With ωB97M-V//r²SCAN+rVV10, we obtain for the reaction ZrI* + 3 F* → Zr vacancy + ZrF3I(g) at a top Zr atom (originally bonded to 6 F; already out on the surface, 6.4 Å from its lattice site) on m-ZrO2(-111) fluorinated to 18.0 F per nm² (1.33 nm² supercell with the surface rebuilt) (remark: not checked against measurements; the surface has many rebuilt forms, and lower ones may exist; the surface is metastable, as it has a lower form) an energy required for desorption of the etch product of 2.53 eV.